Task: estimate the r2SCAN result for an O atom (bonded to 1 In and 2 Ga; 3.90 Å from the defect) at interstitial H (charge +1; as a hydroxyl; nearest metals Ga at 2.4 Å, Zn at 2.5 Å, Zn at 2.7 Å, Zn at 2.8 Å and Ga at 3.0 Å) in InGaZnO₄ in the amorphous phase (remark: such values missed their lab check; a learned potential made the glass).
Answer: ¹⁷O quadrupole coupling constant (C_Q) 5.63 MHz and EFG tensor asymmetry 0.34